Calculated properties

Task: estimate the HSE06-D3(BJ)//r2SCAN+rVV10 with a CCSD(T) cluster correction result for the etch step (*N)2Si(OH)2 + HF(g) → (*N)SiF(OH)2 + *NH (HF breaking the Si-N back bond; once the site has reacted with 1 H2O; the site also has a dative bond to *NH2) on (0001)-oriented β-Si3N4 covered by NH2 and NH species at respective areal densities of 6.0 and 6.0 per nm² (1.50 nm² slab model) (remark: r2SCAN+rVV10 missed its lab check on barriers; a higher saddle may lie on the way; a lower path may exist; includes the relief of any strain from the step before; other bonds change too).
Answer: ΔE‡_rev 2.50 eV